First-principles data

reaction Ir(MeCp)(cod)* + O* → Ir(MeCp)* + cyclo[CH(O)CH2CH2CHCHCH2CH2CH]* on Ir(111), cod: 1,5-cyclooctadiene; r²SCAN+rVV10//rev-vdW-DF2 (remark: the same calculation in rev-vdW-DF2 missed its lab check; the path may rise further; only an estimate, as no saddle converged); activation barrier from the separately adsorbed reactants: 1.90 eV
elementary step CH3C(C)CH* + O* → CH2C(C)CH* + OH* on Ru(10-15); r²SCAN+rVV10//rev-vdW-DF2 (remark: the same calculation in rev-vdW-DF2 missed its lab check); activation barrier from the separately adsorbed reactants: 1.53 eV
Langmuir–Hinshelwood step RhCl3* + SiCl3* → RhCl2* + SiCl4* on the Si termination of RhSi(011) (structure type MnP, lattice constants b < a < c); optB88-vdW//rev-vdW-DF2 (remark: the same calculation in rev-vdW-DF2 missed its lab check; further bonds break past the saddle); activation barrier from the separately adsorbed reactants: 1.06 eV
the reaction CH3CH(CH3)NC(CH3)NC(CH3)CH3* + O* → CH3CH(CH3)NC(CH3)NC(CH2)CH3* + OH* on Cu(111); optB88-vdW//rev-vdW-DF2 (remark: the same calculation in rev-vdW-DF2 missed its lab check); activation barrier from the separately adsorbed reactants: 0.06 eV
surface reaction TaBr5_ads + H_ads → TaBr4_ads + HBr_ads on Al-terminated Al3Ta(110); r²SCAN+rVV10//rev-vdW-DF2 (remark: the same calculation in rev-vdW-DF2 missed its lab check; close to its periodic image, so may depend on the cell's size; probably too high; only an estimate, as no saddle converged); activation barrier from the separately adsorbed reactants: 0.52 eV
the reaction Ti(N(CH3)2)2Cl2* + AlI2* → Ti(N(CH3)2)2Cl* + AlClI2* on Al-terminated γ-TiAl(110); rev-vdW-DF2 (remark: this method missed its lab check; a lower minimum lies just before the saddle); activation barrier from the separately adsorbed reactants: 0.42 eV
elementary step N2H4* + I* → NH2NH* + HI* on Mo(111); rev-vdW-DF2 (remark: this method missed its lab check); activation barrier from the separately adsorbed reactants: 2.39 eV
the reaction Rh(cod)(Cp)* + O* → Rh(cyclo[CH2CH2CHCHCH2CHCHCH])(Cp)* + OH* on Rh(211), cod: 1,5-cyclooctadiene; optB88-vdW//rev-vdW-DF2 (remark: the same calculation in rev-vdW-DF2 missed its lab check); activation barrier from the separately adsorbed reactants: 1.31 eV
elementary step (CH3)2NNH2* + O* → CH3N(CH2)NH2* + OH* on W(110); optB88-vdW//rev-vdW-DF2 (remark: the same calculation in rev-vdW-DF2 missed its lab check); activation barrier from the separately adsorbed reactants: 1.48 eV
surface step WO2Cl2* + H* ⟶ WO2Cl* + HCl* on tetragonal WSi2(112) terminated by Si; rev-vdW-DF2 (remark: this method missed its lab check); activation barrier from the separately adsorbed reactants: 1.83 eV
the reaction NH3* + O* → NH2* + OH* on Al/Co-terminated CoAl(110); rev-vdW-DF2 (remark: this method missed its lab check; a lower minimum lies just before the saddle); activation barrier from the separately adsorbed reactants: 0.90 eV
adsorbed H2O + adsorbed Cl → adsorbed HCl + adsorbed OH on Ru/Si-terminated CsCl-type RuSi(110); optB88-vdW//rev-vdW-DF2 (remark: the same calculation in rev-vdW-DF2 missed its lab check); activation barrier from the separately adsorbed reactants: 0.39 eV